Computed values

cubic Mo [Im3̄m, No. 229], step running along [01̄1] that results from misorientation towards (100) on the (211) surface, unreconstructed, monatomic step, from vicinal (12 5 5), terrace width 15.3 Å | GGA-PBEsol (remark: the same calculation in r2SCAN+rVV10 missed its lab check; depends on the convention for the terraces' area, here their perpendicular projection) | formation energy per step-edge period 465 meV | step energy per unit length 105.1 meV/Å